A neutral Zn antisite on the Cd site ($\mathrm{Zn_{Cd}}$) (site 3 of 4) in Cd$_4$MgS$_8$Zn$_3$ (Cm, no. 8) (supercell size: 32 atoms, reference: pure elements) was studied in DFT (LDA) (remark: doubtful: it includes the strain energy of another functional's geometry), where its defect formation enthalpy ΔH$_f$ equals -0.3 eV.
Within DFT-HSE06, a neutral As antisite on the Cu site ($\mathrm{As_{Cu}}$) in AsBaCuS$_4$ (I-4, no. 82) (calculated in a cell of 28 atoms) is found to have a calculated largest E$_g$ near the Fermi energy of 1.843 eV and a calculated electronic gap between occupied and empty levels of 0.000 eV.
An In substitutional on Al ($\mathrm{In_{Al}}$) in AlBaSnZn$_2$ (I4mm, no. 107) (substituted fraction x = 1/5) was studied in DFT-r2SCAN, where its energy of substitution equals -0.3 eV.
Within rVV10, a neutral vacant W site ($\mathrm{Va_{W}}$) (site 1 of 2) in MoTe$_8$VW$_2$ (P3m1, no. 156) (supercell size: 36 atoms, reference: pure elements) is found to have a defect formation enthalpy ΔH$_f$ of 2.4 eV.